DFT results

Formula & Space group & Case & Method & Remark & Result & lab value \\
\hline
VPd$_7$ & I4/mmm, #139 & +2% biaxial strain in the (110) plane & r²SCAN & - & volume 15.0 Å³/atom & - \\
AgNaIn$_2$Te$_4$ & I$\bar{4}$2m, #121 & - & r²SCAN & - & median energy of the optical transitions 4.086 eV & - \\
KVO2 & C2/m & on the lattice of KCrO2 & vdW-DF2 & - & net magnetic moment 0.00 μB/atom & - \\
AgAu$_3$O$_4$ & P$\bar{1}$, #2 & P-1 order with 43% unlike pairs & LDA & - & calculated band gap 0.00 eV & - \\
C30H36Br2N2S4 & P-1 & - & LDA & doubtful: it relaxed to a cell whose proportions differ from the given one's by over 8% & volume 9.4 Å³/atom & - \\
KYHfTiO$_6$ & F$\bar{4}$3m, #216 & on the lattice of KLaHfTiO6 & QSGW & - & calculated smallest direct gap 4.808 eV & - \\
VFe$_2$Pd$_6$ & Fmmm, #69 & -1% uniaxial strain along [001] & PBEsol & doubtful & density of states within about 0.2 eV of the Fermi level 0.791 states/eV per atom; spin polarisation near the Fermi level -46.43 %; largest spin moment on one atom 2.889 μB; energy relative to the unstrained cell 0.579 meV/atom; uniaxial stress, positive in tension -1.350 GPa & - \\
krypton & Fm$\bar{3}$m, #225 & at 1.5 GPa & PBEsol+D3 & - & mean electron effective mass 0.39 m_e & Kr (solid, Fm-3m) at ambient pressure: electron mass 0.5 m_e (from Wannier series of methyl iodide impurity, impurity absorption spectra) \\
AlAu5P & P4/mmm & - & PET-OMat-S (machine-learned potential) & - & bulk modulus 114 GPa & - \\
MnFe$_2$PdNi$_2$ & Pmmm, #47 & at 4.5 GPa & BEEF-vdW & - & net magnetic moment 0.00 μB/atom & - \\
Ti2CoCu & I4/mmm & - & PBEsol & - & transverse speed of sound in a polycrystal 2.700 km/s; elastic Debye temperature 381.4 K & - \\
Pb$_4$SiGe$_3$ & Pmm2, #25 & - & optB86b-vdW & - & density of states within about 0.2 eV of the Fermi level 0.473 states/eV per atom & - \\
Mo5Ru3Ni2 & Cm & at 7.5 GPa & BEEF-vdW & - & density of states within about 0.2 eV of the Fermi level 0.937 states/eV per atom & - \\
PtCo3Ni & R3m & +1.5% uniaxial strain along [010] & HSE06 & - & density of states within about 0.2 eV of the Fermi level 0.338 states/eV per atom; spin polarisation near the Fermi level -27.89 %; largest spin moment on one atom 2.251 μB; energy relative to the unstrained cell -9.111 meV/atom; uniaxial stress, positive in tension 2.956 GPa & - \\
Ta2Se5 & Pmmn & - & r2SCAN+D3(BJ) & - & volume 31.9 Å³/atom & - \\
CrMn$_3$S$_6$ & R$\bar{3}$, #148 & - & N12 & - & net magnetic moment 0.50 μB/atom & - \\